Computed values

formula	space group	case	method	average outward relaxation of the first-neighbor shell around the defect [angstrom]	max. displacement of host atoms [angstrom]
GaBPAs	#156	neutral P on the B site (PB), 36-atom cell	r2SCAN	0.277	0.366
ZnNiLa₂O₆	#148	neutral Ni on the Zn site (NiZn), 40-atom cell	PBEsol	-0.093	0.101
Sn3SeTe2	P-3m1	neutral Sn vacancy (next to 6 Te), 24-atom cell	PBEsol	-0.062	0.193
Ni₃Co₄Mn	#115	neutral Ni on the Mn site (NiMn), 32-atom cell	PBEsol	-0.020	0.028
tetradymite-type Sb₂SeTe₂	-	neutral Se on the Sb site (SeSb), under +2% of biaxial strain in the (0001) plane, 35-atom cell	PBE+D3(BJ)	0.036	0.268
Sn₃GeSi₂N₈	#6	neutral Sn on the Si site (SnSi) (site 1 of 2), 28-atom cell	PBE	0.221	0.352
FeNi	#166	neutral missing Fe atom (VFe), 32-atom cell	PBE	-0.036	0.048
2H-GaAgO₂	-	neutral missing Ga atom (VGa), 32-atom cell	PBE	0.144	0.146
AlPtMo₆	#200	neutral missing Mo atom (VMo), 32-atom cell	PBEsol	-0.016	0.146
Ga₅NP₄	#160	neutral missing P atom (VP) (site 3 of 4), 30-atom cell	PBE	-0.121	0.222
2H ε-GaSe	-	neutral missing Ga atom (VGa) (site 1 of 2), under -0.75% of biaxial strain in the (0001) plane, 32-atom cell	PBE+D3(BJ)	-0.608	1.185
ordered Ge₁.₅Si₁.₅N₄	#174	neutral missing N atom (VN) (next to 3 Si), 28-atom cell	PBEsol	-0.082	0.085
Sn₂Ge₃SiN₈	#5	neutral Si on the Ge site (SiGe) (site 2 of 2), 28-atom cell	PBE	-0.101	0.116
Mo₃WS₅Se₃	#6	neutral missing Se atom (VSe) (next to 2 Mo and 1 W), 24-atom cell	PBE+D3(BJ)	-0.049	0.060
MoWS₂Te₂	#187	neutral W on the Te site (WTe), 24-atom cell	rVV10	-0.127	0.128
Ti2CN	P4/mmm	neutral Ti vacancy (next to 4 C and 2 N), under +1% of biaxial strain in the (001) plane, 32-atom cell	PBEsol	0.056	0.071